| Formula | Symmetry | Functional | Result |
|---|---|---|---|
| hexagonal AgSc₆Te₂ | #189 | DFT (r2SCAN) | Sc-3d N(EF) per eV per Sc atom 1.18; Ag-4d N(EF) per eV per Ag atom 0.060; Te-5s N(EF) per eV per Te atom 0.003; Te-5p N(EF) per eV per Te atom 0.043 |
| tetragonal AlSr₈ | #139 | DFT (r2SCAN) | reflectance at 450 nm 53 %; reflectance at 550 nm 61 %; reflectance at 633 nm 64 %; reflectance at 650 nm 64 % |
| monoclinic ZnPd₈Sb₂ | #12 | DFT (r2SCAN) | formation enthalpy -0.4 eV/atom |
| orthorhombic La₃SbSe₂ | #71 | hybrid DFT (HSE06) | computed electronic band gap 0.0 eV |